DFT results

TaPt9Ga2 (space group P4/mmm), Cd substituting for Ga, 1 in 8 / r2SCAN / lattice parameter a 3.947 Å / unit cell dimension c 11.77 Å / average distance from the impurity site to the 12 nearest atoms 2.839 Å / volume change per atom 0.560 %
Cr1 V5 W2 (space group I4/mmm), (100) facet, film thickness 6.3 Å / HSE06 (remark: doubtful: it includes the strain energy of another functional's geometry) / surface energy γ 3.17 J/m²
Ba1 La1 O1 (space group P4/nmm), La-site Gd, substitution level 1/8 / PBEsol / lattice parameter a 4.162 Å / unit cell dimension c 12.51 Å / average distance from the impurity site to the 4 nearest atoms 2.277 Å / volume change per atom -1.261 %
Mg4Pd5Bi4 (space group R3m), neutral Mg vacancy (11-fold site), 52-atom cell / PBEsol / electronic density of states near the Fermi level (within about 0.4 eV) 0.373 states/eV per atom
Mn1 Os1 Ta1 V1 (space group I4/mmm) / WC (remark: doubtful: it includes the strain energy of another functional's geometry) / enthalpy of mixing ΔH_mix from the P4/mmm end members Ta2MnOs and V2MnOs 37.19 meV atom⁻¹
BaAgSi (space group P63/mmc) / r2SCAN+SOC / cell volume per atom 28.0 Å^3/atom
Co1 Ni1 Zn2 (space group Fm-3m), Ni-site Pd, substitution level 1/8 / PBEsol / substitution energy -0.31 eV
AuInSn (space group P63mc) / r2SCAN / electronic density of states near the Fermi level (within about 0.4 eV) 0.395 states/eV per atom
Ca1 Mg2 Mn1 Se4 (space group Fmmm), Se-site As (next to 1 Ca, 4 Mg and 1 Mn), substitution level 1/16 / SCAN+rVV10 (remark: doubtful: it includes the strain energy of another functional's geometry) / substitution energy 2.19 eV
EuGe2-type BaSi2, neutral Ba on the Si site, 54-site supercell / HISS / electronic density of states near the Fermi level (within about 0.4 eV) 0.237 states/eV per atom
Co4 Ni1 Pt1 (space group Pmm2) / r2SCAN / E_f -0.04 eV/atom
Ge1 Nb5 (space group Cmmm), neutral Nb-site vacancy (site 1 of 3), 24-site supercell / r2SCAN / electronic density of states near the Fermi level (within about 0.4 eV) 0.810 states/eV per atom
C5 Nb2 Si2 Zr1 (space group P3m1), Si-site P (site 2 of 2), substitution level 1/8 / PBEsol / electronic density of states near the Fermi level (within about 0.4 eV) 0.318 states/eV per atom
O2 Ru1 (space group C2/m), O-site F (site 1 of 3), substitution level 1/24 / r2SCAN / electronic density of states near the Fermi level (within about 0.4 eV) 0.600 states/eV per atom
In1 O6 Sc3 (space group Cm) / r2SCAN / average bond length from Sc to its 6 closest atoms 2.156 Å
C6 Nb2 Ta3 V1 (space group P3m1) / SG4 / electronic density of states near the Fermi level (within about 0.4 eV) 0.371 states/eV per atom
Sc3Ni2Ga (space group P4/mmm), (101) surface, 12.0 Å film / LDA / electronic density of states near the Fermi level (within about 0.2 eV) 0.667 states/eV per atom
Hg2 Te3 Zn1 (space group Cc), (010) facet, film thickness 20.3 Å / HSE06 / surface energy γ 0.19 J/m²
Ca2 Cd1 I6 (space group C2/m) / r2SCAN+D3(BJ)-ATM / cell volume per atom 39.4 Å^3/atom
Ge1 In1 N3 Zn1 (space group P21), neutral Zn on the Ge site, 36 atoms per supercell, pure elements as reference / LDA (remark: doubtful: it includes the strain energy of another functional's geometry) / formation energy 3.70 eV
InSbSe (space group Cm), sheet, 2 layers / HSE06+D3 / computed band-gap energy 1.57 eV
Ag2 Cl4 Zn1 (space group I-4), Cl-site Se, dopant: Se, 3.12% / r2SCAN+D3(BJ) / total magnetic moment per cell 1 μB / highest spin magnetic moment among all atomic sites 0.361 μB
As1 Rh1 Zr1 (space group P31m), neutral Rh-site vacancy, 27 atoms per supercell, pure elements as reference / SevenNet-l3i5 (machine-learned potential) / formation energy 1.02 eV
Li2CaAg2P2 (space group R-3m), (11-20) surface, 10.6 Å film / AM05 / electron affinity χ 3.79 eV
delafossite CuInO2, Cu-site Na, substitution level 1/13 / HSE06 (remark: doubtful: it includes the strain energy of another functional's geometry) / substitution energy -1.17 eV
ScTiSnN (space group P-3m1), O substituting for N (next to 6 Ti), 1 in 8 / SevenNet-l3i5 (machine-learned potential) / substitution energy -0.77 eV
Al1 Co1 Nb1 (space group Pnma) / HSE06 / electronic density of states near the Fermi level (within about 0.4 eV) 0.590 states/eV per atom
Nb1 Te4 (space group C2/c), Nb-site Cu, substitution level 1/6 / vdW-DF3-opt1 / computed HOMO-LUMO gap 0.000 eV
Ca3 N3 W1 (space group P63/m), (0001) facet, film thickness 5.0 Å / N12 / electronic density of states near the Fermi level (within about 0.2 eV) 0.676 states/eV per atom
BaAuSn (space group P-6m2), (11-20) surface, 7.3 Å film / WC / vacuum work function 2.98 eV
Sc1 Zn2 Zr1 (space group P4/mmm), (110) facet, film thickness 11.5 Å / HSEsol+SOC (remark: doubtful: it includes the strain energy of another functional's geometry) / surface energy γ 1.70 J/m²
Cu1 S3 Sr2 (space group Immm) / MS-PBEl / electronic density of states near the Fermi level (within about 0.4 eV) 0.117 states/eV per atom